Simulation summary

| Compound | System | Method | Remark | ε(+2/0) − E_VBM, a-In2O3 [eV] |
|---|---|---|---|---|
| O vacancy whose neighbors include 2 N in place of 2 O, near the interface of a-HfO2 on a-In2O3 | d_int = 2.0 Å (in a-HfO2, from interface #1) | TASK | one site in one model; the same calculation in HSE06 missed its lab check | 1.44 |